Computed values

Calculations on the reaction GaMe3 → GaMe2* + Me* (GaMe3 = trimethylgallium) at a full inhibitor layer of aniline (bound by aniline → C6H6N* + ½ H2; 4.5 per nm²) on clean TiN (100) facet (lateral cell area: 1.78 nm²) with rev-vdW-DF2//r²SCAN+rVV10 (remark: not checked against measurements; from a constrained structure, not a true saddle) yield a saddle-point energy relative to the isolated reactants of 1.96 eV, an activation barrier relative to the adsorbed state of 2.34 eV and a shift of the transition-state energy by the inhibitor, inhibited less uninhibited surface, each at its best site of 1.89 eV.
Calculations on the reaction O-[C3H7Cl2Si]* + HfCl4 → O-HfCl3* + [C3H7Cl2Si]Cl* at a full inhibitor layer of trichloro(propyl)silane (bound by Si(nPr)Cl3 + H* → SiC3H7Cl2* + HCl; 2.5 per nm²), less one molecule per cell, on a-HfO2 with an OH site density of 6.7 sites/nm² (lateral cell area: 1.19 nm²) with HSE06-D3(BJ)//r²SCAN+rVV10 (remark: not checked against measurements; an unconfirmed saddle; one patch of a glass that a learned potential made) yield a saddle-point energy relative to the isolated reactants of -0.58 eV and an activation barrier relative to the adsorbed state of 1.56 eV.
With RPBE//r²SCAN+rVV10, we obtain for the reaction Ru(tmm)(CO)3 → Ru(CO)3* + tmm* (Ru(tmm)(CO)3 = tricarbonyl(trimethylenemethane)ruthenium) on (2×1) oxygen-covered W(110) surface (½ ML in threefold sites) (lateral cell area: 1.13 nm²) (remark: r2SCAN+rVV10 missed its lab check on barriers; a structure isn't fully relaxed; the saddle covers only part of the step; the saddle may be that of another motion) a saddle-point energy relative to the isolated reactants of 2.16 eV.
Calculations on the reaction Ru(EtCp)2 → C14H17Ru* + H* (by C-H scission; Ru(EtCp)2 = bis(ethylcyclopentadienyl)ruthenium) at a full inhibitor layer of (dimethylamino)dimethyl(octyl)silane (bound by SiMe2(nOct)(NMe2) → SiC12H28N* + ½ H2; 1.9 per nm²) on bare Ru(0001) (1.57 nm² cell) with optB88-vdW//r²SCAN+rVV10 (remark: not checked against measurements) yield a saddle-point energy relative to the isolated reactants of 0.10 eV, an activation barrier relative to the adsorbed state of 1.45 eV, a shift of the transition-state energy by the inhibitor, inhibited less uninhibited surface, each at its best site of 1.77 eV and a reaction energy with the products still adsorbed, referenced to the separated reactants of -0.59 eV.